Calculated properties

BaSrRhGe (R3m)
functional: PBEsol
E_form: -0.52 eV/atom

PdNiSn2 (P-3m1)
functional: PBEsol
E_form: -0.42 eV/atom

YTi2Co3 (P4/mmm)
functional: r2SCAN
E_form: -0.20 eV/atom

Zn2TaN3 (Cmc21)
functional: HSE06
E_form: -0.58 eV/atom

RuIr (I41/amd)
functional: LDA
remark: doubtful: it includes the strain energy of another functional's geometry
E_form: 0.00 eV/atom

BaCa3Zr2Ti2O12 (R3m)
functional: PBEsol
E_form: -3.26 eV/atom

Pd3Ni5 (Cmmm)
functional: MACE-MPA-0 (machine-learned potential)
E_form: 0.04 eV/atom

CdZn3Se2Te2 (R3m)
functional: vdW-DF3-opt1
remark: doubtful: it includes the strain energy of another functional's geometry
E_form: -0.49 eV/atom

ordered Ta0.5Nb0.5Te4 (P422)
functional: optB86b-vdW
E_form: -0.28 eV/atom

HfZr7Si8 (Cm)
functional: optB88-vdW
remark: doubtful: it includes the strain energy of another functional's geometry
E_form: -0.86 eV/atom

BaZnSe2 (P42/m)
functional: r2SCAN
E_form: -1.51 eV/atom

Ti8CdCu3 (C2/m)
functional: r2SCAN
E_form: -0.08 eV/atom

Mn3Al9Si (P63/mmc)
functional: PBEsol
remark: doubtful
E_form: -0.30 eV/atom

CaZnP (C2/m)
functional: PBEsol+D3(BJ)
remark: doubtful: it includes the strain energy of another functional's geometry
E_form: -0.78 eV/atom

La2ScInO6 (P21/c)
functional: r²SCAN+D3(BJ)-ATM
E_form: -3.36 eV/atom

Hf6HgPb2 (P-62m)
functional: PET-OMAD-S (machine-learned potential)
remark: doubtful: it relaxed to a cell whose proportions differ from the given one's by over 8%
E_form: -0.07 eV/atom

Sr2AlBiO6 (I4/m)
functional: r2SCAN
E_form: -2.49 eV/atom

Ca2ScBiO6 (P21/c)
functional: MS1
remark: doubtful: it includes the strain energy of another functional's geometry
E_form: -2.55 eV/atom

cubic Y2O3 (Ia-3)
functional: r2SCAN
E_form: -3.89 eV/atom
observed: formation enthalpy = -3.95 eV/atom (cubic, 298 K)

MgTiPdIn (P4mm)
functional: PBEsol
E_form: -0.40 eV/atom

Hf2MnRh (P4/mmm)
functional: optB88-vdW
remark: doubtful: it includes the strain energy of another functional's geometry
E_form: -0.62 eV/atom

Ca5Au4In (P4/mmm)
functional: PBEsol
E_form: -0.70 eV/atom

SrInAlTe4 (P4/nbm)
functional: r²SCAN+rVV10
E_form: -0.95 eV/atom

InGa3P3As (R3m)
functional: r²SCAN+D4
E_form: -0.42 eV/atom